Calculated properties

formula & symmetry & method & remark & magnetization M [μ_B/atom] \\
\hline
Cs3Au2Cl & P-3m1 & DFT-r2SCAN & - & 0.00 \\
FePa2O6 (iron protactinium oxide) & P4_2/mnm & r2SCAN+U & the magnetic order is undecided & 0.00 \\
MnNi6AlH (manganese nickel aluminum hydride) & P4mm & DFT-r2SCAN & - & 0.68 \\
Mo-Co-Ga compound MoCoGa8 & Pm-3m & DFT-r2SCAN & - & 0.00 \\
K3BO3 & P6_3/m & DFT-PBE & - & 0.00 \\
U2ReC2 & I4/mmm & DFT-r2SCAN & - & 0.00 \\
PuNi2Si2 (plutonium nickel silicide) & I4/mmm & DFT-r2SCAN & - & 0.00 \\
NaMgAs (sodium magnesium arsenide) & P4/nmm & rev-vdW-DF2 & - & 0.00 \\